Computed values

| Compound | Space group | Case | Theory | Remark | Axial hyperfine parameter b of ⁹¹Zr (defined by A∥ = a + 2b) [MHz] |
|---|---|---|---|---|---|
| baddeleyite (ZrO2) | - | N–Y defect pair (N_O–Y_Zr), charge -1, spin 1/2, on the O site with 4 Zr at a mean 2.21 Å, about C1 symmetry, nucleus: Zr with 6 O at 2.07 to 2.25 Å and 1 N at 2.25 Å, 2.25 Å from the atom with the most spin | r2SCAN on HSE06 geometries | this charge is never the stable one; the isotropic part lacks core polarization; in a test radical the isotropic part was over 25% off the all-electron value | 0.82 |
| HfZrO4 | Pc | La on Hf's site next to Y on Hf's site, polar orthorhombic phase, Hf and Zr in alternate (001) planes, charge -1, spin 1/2, about C1 symmetry, nucleus: Zr with 7 O at 2.04 to 2.30 Å, 4.04 Å from the atom with the most spin | HSE | this charge is never the stable one; the isotropic part lacks core polarization | -5.30 |